Calculated properties

crystal  system  theory  remark  result
clean (110) facet of RuAl  ordered monolayer of the carboxylic acid C11H5F17O2 (R-COOH → RCOO* + ½ H2, R = 1H,1H,2H,2H-perfluorodecyl)  r2SCAN+rVV10 on rev-vdW-DF2 geometries  this kind of calculation missed its lab check; r2SCAN+rVV10's magnetism here may be an artefact  coverage Γ of lowest E per molecule (tested at 2.28, 2.66 and 3.19) 2.66 molecules/nm²
hydrogen interstitial (H_i) in amorphous In-Sn oxide with In:Sn = 5:1  155-atom sample no. 1  HSE06 (relaxed in HSE06) + transition-state theory with r2SCAN prefactors  a learned potential made the glass; the activation energy is too high, to judge by measurements on In-Ga-Zn oxides  log10 of the defect diffusivity in cm²/s, charge +1, 100 °C -19.4; log10 of the defect diffusivity in cm²/s, charge +1, 200 °C -15.8; log10 of the defect diffusivity in cm²/s, charge +1, 300 °C -13.4; log10 of the defect diffusivity in cm²/s, charge +1, 400 °C -11.7
amorphous solid Ru30Ta45C25  melt-quenched  r2SCAN on PBEsol geometries  a learned potential made the glass  rough fraction of the site-projected N(EF) on Ru sites 47 %; rough fraction of the site-projected N(EF) on Ta sites 49 %; rough fraction of the site-projected N(EF) on C sites 4 %
gaseous CoCp(thf)  name: (cyclopentadienyl)(tetrahydrofuran)cobalt  ωB97M-V without VV10//ωB97X-D3(BJ)  not checked against measurements  rotationally averaged electronic polarisability in the static limit 19.5 Å^3
2H-aluminium nitride  sulfur incorporated on the nitrogen sublattice complexed with zirconium incorporated on the aluminum sublattice, in its lowest form at each charge  r2SCAN  not checked against measurements  P_min (q = 0), lowest principal value of the elastic dipole tensor Pij (P > 0 for expansion) 26.5 eV; intermediate eigenvalue of the elastic dipole tensor in charge state 0 (positive for lattice expansion) 31.1 eV; highest principal component of the elastic dipole tensor, P_max (charge state 0, positive for expansion of the host) 31.1 eV
interstitial H in amorphous In-Mg oxide (In:Mg = 5:1)  mean over sites  r2SCAN  a learned potential made the glass; not checked against measurements; some of its traps are shallow in r2SCAN, and may ionise in a larger cell  hydride-to-hydroxyl conversion energy at charge -1 with two electrons trapped beside the OH -0.38 eV
hexagonal SiC (4H, P6₃mc) with 1.3×10²¹ V atoms/cm³ occupying 2.78% of the C positions  periodic array of neutral dopants, site beside 4 Si (hexagonal), at the undoped r2SCAN lattice, site symmetry m, no spin-orbit coupling  HSE06 on r2SCAN geometries  not checked against measurements; another form is close in energy, and other methods may prefer it  calculated mean energy of the third-lowest minority-spin impurity band in the gap (above the valence band edge) 1.84 eV; calculated bottom of the third-lowest minority-spin impurity band in the gap (above the valence band edge) 1.72 eV; calculated top of the third-lowest minority-spin impurity band in the gap (above the valence band edge) 1.90 eV; filling of the third-lowest minority-spin impurity band in the gap 100 %; share on V of the third-lowest minority-spin impurity band in the gap 59 %; share on V's neighbors of the third-lowest minority-spin impurity band in the gap 14 %
the reaction AlH(CH3)2* → Al(CH3)2* + H* on Al-terminated γ-TiAl(110) precovered with 17.5 Al per nm²  1.37 nm² cell  rev-vdW-DF2  this method puts whole depositions too far uphill; an adsorbed state may be short-lived  surface reaction energy ΔE, each adsorbate in its own cell 0.31 eV